Computed values

| Crystal | Space group | Functional | Remark | Incompressibility [GPa] |
|---|---|---|---|---|
| Au1 Co2 Cu1 | P4/mmm, no. 123 | EAM (force field) | doubtful: it relaxed to a cell whose proportions differ from the given one's by over 8% | 150 |
| K2LiBi | Cmcm | PBEsol | - | 14 |